Calculated properties

Crystal & Symmetry & Case & Theory & Isotropic ¹¹B hyperfine coupling a [MHz] & Axial ¹¹B hyperfine coupling b (A∥ = a + 2b) [MHz] & Quadrupole coupling eQVzz/h of ¹¹B [MHz] & Net spin on the atom (in its Voronoi cell) [electrons] \\
\hline
BN & F$\bar{4}$3m & B self-interstitial, charge 0, spin 1/2, about C2v symmetry, nucleus: B with 4 N at 1.43 to 1.60 Å, 1.43 Å from the atom with the most spin, mean of 2 alike & DD-PBE0 on HSE06 geometries & -12.5 & 2.41 & 0.69 & -0.004 \\